MgHgZnCdS4 (Cm, no. 8) / r2SCAN0 (remark: doubtful: it includes the strain energy of another functional's geometry) / enthalpy of mixing ΔH_mix from the Cm end members Hg2ZnCdS4 and Mg2ZnCdS4: -4.780 meV atom⁻¹